According to GGA-PBE, a neutral missing Al atom in orthorhombic AlAs2In2Sb (Imm2, no. 44) (30-atom simulation cell, with respect to the elemental phases) has a ΔEf of 2.77 eV.
At the PET-OMAD-S (machine-learned potential) level, a neutral missing N atom (next to 4 Mo and 2 W) in orthorhombic ordered W0.5Mo0.5N (Pmm2, no. 25) (32-atom simulation cell, with respect to the elemental phases) shows a ΔEf of 0.85 eV.
According to r²SCAN+D3(BJ), a neutral missing La atom (site 1 of 5) in monoclinic La5O9Y (Cm, no. 8) (45-atom simulation cell, with respect to the elemental phases) has a ΔEf of 13.70 eV.
At the SevenNet-l3i5 (machine-learned potential) level, a neutral Sn-on-Ge antisite in La4InSnGe4 (P4/m) (30-atom cell, from the pure elements) shows a ΔEf of 0.28 eV.
According to GGA-PBEsol, a neutral missing C atom (site 2 of 2) in trigonal CSi3 (P3m1, no. 156) (-0.5% biaxial (0001) strain, 32-atom supercell, Si-rich conditions) (remark: doubtful: a label or description may not fit the structure that was computed) has a ΔEf of -0.18 eV.
According to GGA-PBEsol, a neutral Sb vacancy in Au5Sb (R32) (24-atom cell, Sb-rich) has a ΔEf of 0.69 eV.
At the GGA-PBEsol level, a neutral interstitial C atom in rhombohedral NiPdSi4 (R-3m, no. 166) (24-atom simulation cell, with respect to the elemental phases) shows a ΔEf of 2.59 eV.
According to GGA-PBEsol, a neutral Mg vacancy in MgO (Fm-3m) (32-atom cell, O-rich) has a ΔEf of 2.96 eV.
According to GGA-PBEsol, neutral antisite Sn on the Si sublattice (site 1 of 3) in trigonal ordered Sn0.25Si0.75C (P3m1, no. 156) (32-atom simulation cell, with respect to the elemental phases) has a ΔEf of 2.45 eV.
According to GGA-PBEsol, neutral antisite Si on the Cr sublattice in a sheet of CrSiTe3 (30-atom simulation cell, with respect to the elemental phases) has a ΔEf of 0.60 eV.
According to GGA-PBE, a neutral Si self-interstitial in 6R-CaSi2 (24-atom host supercell, Si-rich regime) has a ΔEf of 2.13 eV.
According to r²SCAN, a neutral missing O atom (site 3 of 4) in trigonal GeMg3O8SiZn (P3m1, no. 156) (28-atom simulation cell, with respect to the elemental phases) (remark: doubtful) has a ΔEf of 6.59 eV.
At the GGA-PBEsol level, a neutral missing Sb atom in pyrite-type PtSb2 (Pa-3, no. 205) (24-atom host supercell, Pt-rich regime) shows a ΔEf of 2.08 eV.
At the MACE-MPA-0 (machine-learned potential) level, a neutral missing Al atom (site 3 of 3) in triclinic ordered In0.4Al0.6Sb (P1, no. 1) (30-atom simulation cell, with respect to the elemental phases) shows a ΔEf of 1.44 eV.
According to GGA-PBEsol, a neutral N self-interstitial in monoclinic Al2In3N6Sc (Cm, no. 8) (36-atom simulation cell, with respect to the elemental phases) has a ΔEf of 2.60 eV.
At the GGA-PBE level, a neutral Si-on-Zn antisite in ilmenite-type ZnSiO3 (R-3) (40-atom cell, from the pure elements) shows a ΔEf of 2.30 eV.
At the LDA level, a neutral Se vacancy in SbSeI (Pnma) (24-atom cell, from the pure elements) (remark: doubtful: it includes the strain energy of another functional's geometry) shows a ΔEf of 1.40 eV.
At the PET-OMat-S (machine-learned potential) level, a neutral missing N atom (next to 1 Hf and 5 Ti) in monoclinic ordered Hf0.2Ti0.8N (C2/m, no. 12) (30-atom simulation cell, with respect to the elemental phases) shows a ΔEf of 2.97 eV.
According to LDA, a neutral interstitial H atom in tetragonal LiSb (P4/mmm, no. 123) (32-atom host supercell, Li-rich regime) (remark: doubtful) has a ΔEf of 0.42 eV.
According to GGA-PBEsol, neutral antisite Si on the Sn sublattice in trigonal ordered Si0.5Ge0.25Sn0.25 (P3m1, no. 156) (36-atom simulation cell, with respect to the elemental phases) has a ΔEf of -0.28 eV.
At the PET-OMat-S (machine-learned potential) level, a neutral missing Sn atom in hexagonal S6SnTa3 (P63/mcm, no. 193) (40-atom simulation cell, with respect to the elemental phases) shows a ΔEf of 0.45 eV.
At the MACE-MPA-0 (machine-learned potential) level, a neutral B self-interstitial in hexagonal BP (P-6m2, no. 187) (36-atom host supercell, P-rich regime) (remark: doubtful: it includes the strain energy of another functional's geometry) shows a ΔEf of 1.04 eV.
According to PET-OMAD-S (machine-learned potential), a neutral missing Nb atom (next to 6 Br) in hexagonal BrNbP (P-6m2, no. 187) (referenced to the elemental phases, 24 atoms per supercell, biaxial ε∥ = -0.75% in (0001)) (remark: doubtful: it includes the strain energy of another functional's geometry) has a ΔEf of 0.14 eV.
At the GGA-PBEsol level, a neutral O vacancy (site 4 of 4) in HfSn2SiO8 (Cmm2) (24-atom cell, from the pure elements) shows a ΔEf of 4.26 eV.